revTPSS predicts that orthorhombic RhNiMnSc in No. 47 (remark: doubtful: it includes the strain energy of another functional's geometry) has an alloy formation enthalpy from the P4/mmm parent compounds ScMnRh2 and ScMnNi2 of -10.58 meV/atom.